Q: What does HISS give for the O interstitial near the interfaces of a Hf0.5Zr0.5O2/SiO2/Si(001) gate stack (in amorphous SiO2, 0.9 Å from interface 1 (SiO2 on the top Si(001) surface), bonded to 2 Si for q = +1 and 2 Si for q = -2) (remark: one site in one model; a metastable level in HSE06; its rebonding leaves an atom further out short of a bond; the defect moves or rebonds away from this site; not converged with the cell's size; the same calculation in HSE06 missed its lab check)?
A: The Et − Ev (+1/0), Si is 0.26 eV and the Et − Ev (0/-1), Si is 0.89 eV.

Task: estimate the hybrid DFT (HSE06) result for an O vacancy near the interface in HfO2/SiO2/Si(001) (depth 4.6 Å into a-HfO2 from the second SiO2–HfO2 interface (interface 3), bonded to 3 Hf) (remark: one site in one model; one charge is only metastable; includes a wider rearrangement of the stack; not converged with the cell's size; a lower structure may be missing; this method missed its lab check).
Answer: Et − Ev (+2/+1), Si 1.22 eV, EC − Et (+2/+1, Si) -0.10 eV, (+2/+1) charge transition level above the a-HfO2 VBM 4.45 eV, EC − Et (+2/+1, a-HfO2) 1.10 eV, (+2/+1) charge transition level above the a-SiO2 VBM 5.08 eV and EC − Et (+2/+1, a-SiO2) 2.39 eV

Q: What does TASK give for an O vacancy with added S near the interface of HfO2 on Si(001) (0.3 Å into the amorphous HfO2 from interface 1, the upper (001) face of Si against HfO2) (remark: one site in one model; includes a wider rearrangement of the stack; the same calculation in HSE06 missed its lab check)?
A: The Et − Ev (+2/0), Si is 0.35 eV.

Task: estimate the TASK result for an O vacancy with added F near the interface of Si4O5N2 on Si(001) (4.7 Å into the amorphous Si4O5N2 from interface 1) (remark: one site in one model; one charge is only metastable; its depth differs with its charge; the same calculation in HSE06 missed its lab check).
Answer: Et − Ev (0/-1), Si 1.56 eV

Q: What does TASK give for O_i close to the Si(110)–SiO2 boundary (host a-SiO2, depth from interface 1: 4.8 Å, bonded neighbors: 2 Si at q = 0, 2 Si at q = -2) (remark: one site in one model; a metastable level in HSE06; the defect moves or rebonds away from this site; its depth differs with its charge; the same calculation in HSE06 missed its lab check)?
A: The Et − Ev (0/-1), Si is 0.45 eV.

Task: estimate the hybrid DFT (HSE06) result for interstitial H near the interface of Si3N4 on Si(001) (0.4 Å into the amorphous Si3N4 from interface 1, bonded to 1 N at charge +1, bonded to 1 Si at charge -1) (remark: one site in one model; one charge is only metastable; its rebonding leaves an atom further out short of a bond; its depth differs with its charge; this method missed its lab check).
Answer: Et − Ev (+1/0), Si 1.73 eV, EC − Et (+1/0, Si) -0.60 eV, (+1/0) charge transition level above the a-Si3N4 VBM 3.23 eV and EC − Et (+1/0, a-Si3N4) 1.22 eV

Task: estimate the HISS result for an N-site dangling bond with two Si back-bonds occupied by Se instead of N, near the Si2N2O/Si(001) interface (0.4 Å deep in a-Si2N2O, measured from interface 1) (remark: one site in one model; one charge is only metastable; the same calculation in HSE06 missed its lab check).
Answer: Et − Ev (+1/0), Si -0.12 eV